crystal & space group & theory & mean atomic volume [Å³ per atom] \\
\hline
Mg2 N3 Sb1 & C2/c, #15 & HSE06 & 12.6 \\
CrNi$_{6}$Sn intermetallic & P4/mmm, #123 & PET-OMat-S (machine-learned potential) & 12.0 \\